First-principles data

Formula; Case; Functional; Remark; Adsorption energy (negative if bound) [eV]
SOCl2 adsorbed on Si(111)-(1×1)-H with monolayer H termination of the top Si atoms; molecularly adsorbed at 0.87 per nm²; HSE06-D3//r2SCAN+rVV10; "not checked against measurements; at best metastable, as a reacted form is lower in r2SCAN+rVV10"; -0.41